{"compound": "one Mn atom on free-standing monolayer 1H-WS2 with a vacancy of one W and three of its S neighbours (cut from the upper face)", "system": "where it lands from above", "method": "r²SCAN+rVV10", "remark": "this method missed its lab check", "signed height from the midplane of the layer, positive above [Å]": -0.26}
{"compound": "1H-NbS2 monolayer, free-standing, with one top-side S point vacancy and one Ta atom", "system": "at the site of strongest binding", "method": "rev-vdW-DF2", "signed height from the midplane of the layer, positive above [Å]": -0.60, "Bader partial charge of tantalum [e]": 1.58, "Hirshfeld atomic spin moment, Ta [μB]": 0.00, "total spin moment of the cell [μB]": 0, "shortest Ta-S distance [Å]": 2.33, "shortest Ta-Nb distance [Å]": 2.77}
{"compound": "Mo adatom on free-standing O-doped 1H-WS2 monolayer (one upper-face S replaced by O)", "system": "at the energy maximum along the penetration reaction coordinate", "method": "r²SCAN+rVV10", "signed height from the midplane of the layer, positive above [Å]": 0.29, "Bader partial charge of molybdenum [e]": 1.07, "Hirshfeld atomic spin moment, Mo [μB]": 0.22, "total spin moment of the cell [μB]": 0, "shortest Mo-O distance [Å]": 2.14, "shortest Mo-S distance [Å]": 2.32}
{"compound": "one Ni atom on suspended single-layer 1H-MoS2 with a vacancy cluster of one Mo plus three nearest-neighbour S atoms, cut from the top face", "system": "adsorption from the upper side, relaxed", "method": "r²SCAN+rVV10", "remark": "this method missed its lab check", "signed height from the midplane of the layer, positive above [Å]": -0.39}
{"compound": "1H-WSe2 monolayer, free-standing, with one top-side Se point vacancy and one Ru atom", "system": "adsorption from the upper side, relaxed", "method": "r²SCAN+rVV10", "remark": "this method missed its lab check", "signed height from the midplane of the layer, positive above [Å]": 1.89}
{"compound": "Rh single atom + 21.8° 5/7 tilt GB (B-B bonds) in free-standing h-BN monolayer", "system": "adsorbed state for incidence from below", "method": "r²SCAN+rVV10", "remark": "this method missed its lab check", "signed height from the midplane of the layer, positive above [Å]": -1.67}
{"compound": "one Fe atom on free-standing monolayer 1T-HfSe2 with one Se vacancy in the upper face", "system": "at the transition state for passing through", "method": "r²SCAN+rVV10", "signed height from the midplane of the layer, positive above [Å]": -0.29, "Bader partial charge of iron [e]": -0.12, "shortest Fe-Se distance [Å]": 2.46, "shortest Fe-Hf distance [Å]": 2.55, "E_def of the sheet [eV]": 0.38}
{"compound": "one Ta atom on free-standing monolayer 1H-MoS2 with O in place of one S of the upper face", "system": "at its deepest site", "method": "r²SCAN+rVV10", "remark": "a lower state that displaces an atom of the sheet isn't counted", "signed height from the midplane of the layer, positive above [Å]": 1.58, "Bader partial charge of tantalum [e]": 1.62, "Hirshfeld atomic spin moment, Ta [μB]": 0.03, "total spin moment of the cell [μB]": 1, "shortest Ta-O distance [Å]": 1.92, "shortest Ta-S distance [Å]": 2.34}
{"compound": "1H-WS2 monolayer, free-standing, with one top-side S point vacancy and one Bi atom", "system": "at the energy maximum along the penetration reaction coordinate", "method": "r²SCAN+rVV10", "signed height from the midplane of the layer, positive above [Å]": -1.19, "Bader partial charge of bismuth [e]": 0.44, "Hirshfeld atomic spin moment, Bi [μB]": 0.17, "total spin moment of the cell [μB]": 1, "shortest Bi-S distance [Å]": 2.43, "shortest Bi-W distance [Å]": 2.67}
{"compound": "one Ta atom on suspended single-layer 1H-WS2 with a pair of neighbouring V_S in the upper face", "system": "adsorbed state for incidence from below", "method": "r²SCAN+rVV10", "remark": "this method missed its lab check", "signed height from the midplane of the layer, positive above [Å]": -2.26}
{"compound": "Ti adatom on free-standing O-doped 1H-WSe2 monolayer (one upper-face Se replaced by O)", "system": "adsorbed state for incidence from below", "method": "r²SCAN+rVV10", "remark": "this method missed its lab check", "signed height from the midplane of the layer, positive above [Å]": -3.28}
{"compound": "1T-HfS2 monolayer, free-standing, with one top-side S point vacancy and one Pt atom", "system": "adsorption from the upper side, relaxed", "method": "r²SCAN+rVV10", "remark": "this method missed its lab check", "signed height from the midplane of the layer, positive above [Å]": 1.55}
{"compound": "one Cs atom on free-standing monolayer 1H-MoS2 with a vacancy of one Mo and three of its S neighbours (cut from the upper face)", "system": "where it lands from below", "method": "r²SCAN+rVV10", "remark": "this method missed its lab check", "signed height from the midplane of the layer, positive above [Å]": -3.66}
{"compound": "1T-SnS2 monolayer, free-standing, with one top-side S point vacancy and one Zr atom", "system": "adsorbed state for incidence from below", "method": "r²SCAN+rVV10", "remark": "this method missed its lab check", "signed height from the midplane of the layer, positive above [Å]": -2.37}
{"compound": "In adatom on free-standing O-doped 1H-TaS2 monolayer (one upper-face S replaced by O)", "system": "adsorbed state for incidence from below", "method": "rev-vdW-DF2", "remark": "the same calculation in r2SCAN+rVV10 missed its lab check", "signed height from the midplane of the layer, positive above [Å]": -3.77}
{"compound": "1T-PtS2 monolayer, free-standing, with one top-side S point vacancy and one Bi atom", "system": "adsorption from the upper side, relaxed", "method": "r²SCAN+rVV10", "remark": "this method missed its lab check", "signed height from the midplane of the layer, positive above [Å]": 1.79}